Calculated properties

r2SCAN run on MoNi3Zn2 (space group P4/mmm, no. 123) finished: NN Ni–Zn separation = 2.49 angstrom, NN Mo–Ni separation = 2.62 angstrom
r2SCAN run on LaRuGeF (space group P4/nmm, no. 129) finished: NN Ru–Ge separation = 2.44 angstrom, NN La–F separation = 2.60 angstrom
r2SCAN run on SrAu5 (space group F-43m, no. 216) finished: nearest-neighbour Au–Au distance = 2.78 angstrom, NN Sr–Au separation = 3.27 angstrom
r2SCAN run on SrCu2Si (space group R-3m) finished: NN Cu–Si separation = 2.41 angstrom, NN Sr–Cu separation = 3.00 angstrom
r2SCAN run on MgAg14Ga (space group Amm2) finished: NN Ag–Ga separation = 2.87 angstrom, nearest-neighbour Ag–Ag distance = 2.88 angstrom, NN Mg–Ag separation = 2.88 angstrom
r2SCAN run on ScHfFe4 (space group F-43m, no. 216) finished: nearest-neighbour Fe–Fe distance = 2.48 angstrom, NN Hf–Fe separation = 2.92 angstrom, NN Sc–Fe separation = 2.92 angstrom
r2SCAN run on Sr2SnGe2 (space group P4/mbm, no. 127) finished: nearest-neighbour Ge–Ge distance = 2.50 angstrom, NN Sn–Ge separation = 3.08 angstrom, NN Sr–Ge separation = 3.24 angstrom
r²SCAN+rVV10 run on Rb4LiCe3S8 (space group R-3m, no. 166) finished: NN Ce–S separation = 2.76 angstrom, NN Li–S separation = 2.85 angstrom, NN Rb–S separation = 3.28 angstrom
r²SCAN+rVV10 run on Au5Sb4 (space group I4/m, no. 87) finished: NN Au–Sb separation = 2.72 angstrom
r2SCAN run on Mg2Ni (space group I4/mcm) finished: NN Mg–Ni separation = 2.63 angstrom
r2SCAN run on Ba5Au3 (space group C2/m, no. 12) finished: NN Ba–Au separation = 3.25 angstrom
r2SCAN run on Hf2Ti3Ga4 (space group P21/c, no. 14) finished: nearest-neighbour Ga–Ga distance = 2.50 angstrom, NN Ti–Ga separation = 2.55 angstrom, NN Hf–Ga separation = 2.74 angstrom